Computed values

uncovered monoclinic HfO₂ (001), etch step *Hf + *OH + HF(g) → *Hf-F + H2O(g) (HF turning OH into H2O; once the site has reacted with 1 HF), surface unit cell of 1.06 nm² / ωB97M-V//r2SCAN+rVV10 (remark: not checked against measurements; a lower path may exist; the surface is metastable, as it has a lower form) / Ea from the adsorbed state: 0.74 eV / ETS relative to the separated reactants: -0.05 eV / reverse barrier from the adsorbed products: 0.78 eV